crystal & case & functional & remark & segregation energy from a substitutional site in bulk Mo (negative if bound) [eV] \\
\hline
In segregated at the Σ5 (210)[001] symmetric tilt grain boundary in bcc Mo & replacing Mo at the most open boundary site, coverage of one solute atom per 0.89 nm² & DFT-r2SCAN & this method missed its lab check & -1.12 \\